{"formula": "monoclinic Al8C3Si2Ge", "sg": "Cm", "xc": "LDA", "remark": "doubtful: the cell and its end members may not have kept one structure", "alloy formation enthalpy from the Cm parent compounds Al8C3Si3 and Al8C3Ge3 [meV/atom]": -3.293}